With r2SCAN+rVV10, we obtain for triclinic C<sub>6</sub>H<sub>6</sub>Cl<sub>2</sub>CuN<sub>4</sub> [P-1] a shortest C–H distance of 1.08 angstrom, a shortest N–N bond length of 1.12 angstrom, a shortest C–N distance of 1.34 angstrom, a shortest Cu–N distance of 2.01 angstrom and a shortest Cu–Cl distance of 2.23 angstrom.
Calculations on rhombohedral Ba<sub>8</sub>BiSb<sub>3</sub>Br<sub>4</sub> [R-3m] with r2SCAN+rVV10 yield a shortest Ba–Sb distance of 3.41 angstrom, a shortest Ba–Bi distance of 3.44 angstrom and a shortest Ba–Br distance of 3.51 angstrom.
Calculations on hexagonal intermetallic Mg<sub>15</sub>Ga [P-6m2] with r2SCAN yield a shortest Mg–Ga distance of 3.08 angstrom and a shortest Mg–Mg bond length of 3.10 angstrom.
Calculations on orthorhombic La<sub>4</sub>CBiTe [Cmcm] with r2SCAN+rVV10 yield a shortest La–C distance of 2.34 angstrom, a shortest La–Bi distance of 3.32 angstrom and a shortest La–Te distance of 3.41 angstrom.
With r2SCAN, we obtain for hexagonal intermetallic Hf<sub>6</sub>CoAl<sub>2</sub> [P-62m] a shortest Hf–Co distance of 2.55 angstrom and a shortest Hf–Al distance of 2.91 angstrom.
Calculations on tetragonal thallium beryllium fluoride (Tl<sub>3</sub>BeF<sub>5</sub>) [I4/mcm] with r2SCAN yield a shortest Be–F distance of 1.56 angstrom and a shortest Tl–F distance of 2.70 angstrom.
Calculations on tetragonal intermetallic V<sub>2</sub>Co<sub>2</sub>Au [P4/mbm] with r2SCAN yield a shortest V–Co distance of 2.42 angstrom and a shortest Co–Au distance of 2.67 angstrom.
With r2SCAN, we obtain for orthorhombic intermetallic NiZn<sub>6</sub> [Cmcm] a shortest Ni–Zn distance of 2.42 angstrom.
With r2SCAN, we obtain for AgSiF₅ [C2/c, No. 15] a shortest Si–F distance of 1.65 angstrom and a shortest Ag–F distance of 2.38 angstrom.
With r2SCAN, we obtain for tetragonal zirconium manganese silicide (Zr<sub>2</sub>MnSi<sub>2</sub>) [P4/mbm] a shortest Si–Si bond length of 2.39 angstrom, a shortest Mn–Si distance of 2.60 angstrom and a shortest Zr–Si distance of 2.69 angstrom.
Calculations on monoclinic rubidium potassium protactinium selenide (Rb<sub>2</sub>KPaSe<sub>4</sub>) [P2/m] with r2SCAN+rVV10 yield a shortest Pa–Se distance of 2.69 angstrom, a shortest K–Se distance of 3.21 angstrom and a shortest Rb–Se distance of 3.32 angstrom.
Calculations on tetragonal nickel zinc gallium boride (Ni<sub>5</sub>Zn<sub>2</sub>GaB<sub>2</sub>) [P4/mbm] with r2SCAN yield a shortest Ni–B distance of 2.00 angstrom, a shortest Zn–B distance of 2.42 angstrom and a shortest Ni–Ga distance of 2.44 angstrom.
With r2SCAN, we obtain for cubic calcium palladium silicide (Ca<sub>2</sub>Pd<sub>21</sub>Si<sub>6</sub>) [Fm-3m] a shortest Pd–Si distance of 2.38 angstrom, a shortest Pd–Pd bond length of 2.69 angstrom and a shortest Ca–Pd distance of 2.83 angstrom.
With r2SCAN, we obtain for monoclinic lanthanum copper oxide (La<sub>12</sub>Cu<sub>10</sub>O<sub>31</sub>) [C2] a shortest Cu–O distance of 1.75 angstrom and a shortest La–O distance of 2.27 angstrom.
With r2SCAN, we obtain for cubic intermetallic NbNi<sub>4</sub>Rh [F-43m] a shortest Ni–Ni bond length of 2.32 angstrom, a shortest Nb–Ni distance of 2.74 angstrom and a shortest Ni–Rh distance of 2.74 angstrom.
Calculations on trigonal manganese palladium oxide (MnPd<sub>2</sub>O<sub>6</sub>) [P-31m] with r2SCAN+rVV10 yield a shortest Mn–O distance of 1.92 angstrom and a shortest Pd–O distance of 2.00 angstrom.